Simulation summary

When polar orthorhombic (Pca21) Hf0.5Zr0.5O2 with Ga on 6.25% of the cation sites and compensating vacancies on 1.56% of the O sites ((111) film at 0% biaxial strain, one quasi-random Hf15Zr15Ga2O63 cell, uniform polarization reversal with the polar and spacer layers swapping roles) is calculated with HSE06 on r2SCAN+rVV10 geometries (remark: not checked against measurements), the switching barrier E$_{b}$ is 39.5 meV per formula unit.

We ran r2SCAN+rVV10 on polar o-HfO$_{2}$ (Pca21) with 12.5% Y on the cation sublattice, 3.12% compensating vacancies on the O sublattice and sequential dopant filling of neighboring cation planes normal to the a axis (stress-free, Hf28Y4O62 cell, lowest unconstrained path found for polarization reversal in 32 formula units) (remark: not checked against measurements) and found that its switching barrier E$_{b}$ is 46.8 meV per formula unit.

When Mg/Ta co-substituted wurtzite AlN with cation-site fractions of 25% Mg and 12.5% Ta (stress-free, one quasi-random Al30Mg12Ta6N48 cell, uniform polarization reversal through the layered hexagonal structure) is calculated with r2SCAN+rVV10 (remark: not checked against measurements), the switching barrier E$_{b}$ is 70.1 meV per formula unit, the end-point energy difference of the switching path (final minus initial) at fixed dopant arrangement is -0.5 meV per formula unit and the P$_{s}$ along c (ΔP/2) is 122.3 μC/cm2.

We ran HSE06 on r2SCAN+rVV10 geometries on polar orthorhombic ZrO$_{2}$ with Ti substituting for 6.25% of the cations ((001) film at -1% biaxial strain, one quasi-random Zr30Ti2O64 cell, uniform polarization reversal with the polar and spacer layers swapping roles) (remark: not checked against measurements) and found that its switching barrier E$_{b}$ is 38.5 meV per formula unit.

When vacancy-compensated Cd-doped Pca2₁ Hf$_{0.5}$Zr$_{0.5}$O$_{2}$, Cd on 3.12% of cation sites and vacancies on 1.56% of O sites (stress-free, one quasi-random Zr16Hf15CdO63 cell, uniform polarization reversal with the polar and spacer layers swapping roles) is calculated with DFT (PBEsol) (remark: not checked against measurements; another path to the same state is lower), the switching barrier E$_{b}$ is 103.2 meV per formula unit.

We ran DFT-LDA on gadolinium- and titanium-doped Pca2_1 HfO$_{2}$ with the two dopants on 12.5% and 6.25% of the cation sites respectively and 3.12% of the O sites vacant for charge compensation (stress-free, one quasi-random Hf26Gd4Ti2O62 cell, uniform polarization reversal with the polar and spacer layers swapping roles) (remark: not checked against measurements; the polar phase is strongly distorted) and found that its switching barrier E$_{b}$ is 59.3 meV per formula unit, its end-point energy difference of the switching path (final minus initial) at fixed dopant arrangement is 57.0 meV per formula unit and its P$_{s}$ along c (ΔP/2) is 40.8 μC/cm2.

When vacancy-compensated Ca-doped Pca2₁ Hf$_{0.5}$Zr$_{0.5}$O$_{2}$, Ca on 3.12% of cation sites and vacancies on 1.56% of O sites ((001) film at -3% biaxial strain, one quasi-random Zr16Hf15CaO63 cell, uniform polarization reversal with the polar and spacer layers swapping roles) is calculated with DFT (r2SCAN) (remark: not checked against measurements), the switching barrier E$_{b}$ is 62.4 meV per formula unit, the end-point energy difference of the switching path (final minus initial) at fixed dopant arrangement is 25.8 meV per formula unit and the P$_{s}$ along c (ΔP/2) is 56.9 μC/cm2.

We ran DFT (r2SCAN) on wurtzite-structure GaN with 16.7% of its cation sites occupied by La ((0001) film at +3% biaxial strain, one quasi-random Ga40La8N48 cell, uniform polarization reversal through the layered hexagonal structure) (remark: not checked against measurements) and found that its switching barrier E$_{b}$ is 357.7 meV per formula unit, its end-point energy difference of the switching path (final minus initial) at fixed dopant arrangement is 4.8 meV per formula unit and its P$_{s}$ along c (ΔP/2) is 108.6 μC/cm2.